Simulation summary

Crystal; Space group; Method; Remark; Net moment [μB per atom]
tetragonal MnB2O4; No. 98; r2SCAN+U+rVV10; -; 0.00
Mn3CrRh4Te4; P-4m2; DFT-r2SCAN; -; 1.29
hexagonal DyPt2Sn; No. 194; DFT-PBE; 4f moments left out; 0.00
triclinic PuO2(OH)2·H2O; No. 1; r2SCAN+rVV10; the magnetic order is undecided; 0.20